DFT results

At the DFT-r2SCAN level, (0001) cleavage of Ru (ruthenium) [P6_3/mmc, No. 194] (fracture between adjacent planes of atoms initially 2.13 Å apart) shows a cohesive stress at a rigid separation of 1.05 Å of 30.1 GPa, a cohesive stress at a rigid separation of 1.4 Å of 21.3 GPa, a cohesive stress at a rigid separation of 1.9 Å of 11.4 GPa, a cohesive stress at a rigid separation of 2.6 Å of 4.12 GPa and a cohesive stress at a rigid separation of 3.6 Å of 1.00 GPa.